crystal  symmetry  functional  atomic volume [A^3/atom]
TiW7As2  Pmma  r2SCAN  16.1